At the LDA level, Sr2ScNbO6 (Fm-3m) shows a calculated bandgap of 2.66 eV.